A random solid solution of Cu2CdSnSeS3 [I-42m] was studied in r²SCAN, where its mixing energy equals 3.5 meV per atom, its mixing enthalpy interaction parameter equals 0.037 eV per shared site, its D_calc equals 5.04 g/cc and its volume in excess of the Vegard's law prediction equals -0.1 %.
Within r²SCAN, the (100) surface of BaZnAsF [P4/nmm] (ending in BaZnAsF over BaZnAsF) is found to have a surface relaxation Δz of the outer Ba atoms (relative to the slab center, outward positive) of -0.07 angstrom, a surface relaxation Δz of the outer Zn atoms (relative to the slab center, outward positive) of -0.40 angstrom, a surface relaxation Δz of the outer As atoms (relative to the slab center, outward positive) of 0.05 angstrom and a surface relaxation Δz of the outer F atoms (relative to the slab center, outward positive) of 0.14 angstrom.
F_{S} in LaBiCu2O2S2 [P4mm] (site 1b at 0.5 0.5 0.83, in the growth that favours it most) was studied in r2SCAN with HSE06 band edges, where its ΔHf (EF = E_VBM + Eg/2) equals 1.30 eV.
Vac_{In}⁰ in luzonite-type In0.25Ga0.75P (In-rich) was studied in r²SCAN, where its energy of formation with atoms fixed at their unrelaxed positions equals 4.72 eV.